huntite-type B<sub>4</sub>Fe<sub>3</sub>O<sub>12</sub>Tb; r²SCAN+U; avg. spin mag. moment per Fe (own + induced): 5 μB
VCo3 (space group Pm-3m); DFT-r2SCAN; avg. spin mag. moment per V (own + induced): 1.19 μB; avg. spin mag. moment per Co (own + induced): 1.01 μB